* La2GaN3 (space group C2/c), (001) surface, 11.9 Å film: PET-OMat-S (machine-learned potential) surface energy γ 1.13 J/m²